crystal & case & method & remark & 0 K formation energy E_f relative to bulk rutile (P42/mnm) and H2O(g) [meV per cation] & total energy of the uncleaved crystal relative to that of bulk rutile (space group P42/mnm) [meV per cation] \\
\hline
freestanding (001)-oriented film of GeO2 in the α-PbO2 structure (Pbcn, 6 cation layers thick) & indexed on a 4.3 × 5.3 × 4.8 Å cell, 2×1 cell, with 5 H2O taken up on each face per 46 Å² cell & r2SCAN+rVV10 & not checked against measurements & -67.8 & 99.7 \\